Calculated properties

In3KCs [#139] by r²SCANh+SOC (remark: doubtful: it includes the strain energy of another functional's geometry) => mixing energy relative to Cs2In3 and K2In3 in the I4/mmm structure 3.025 meV/atom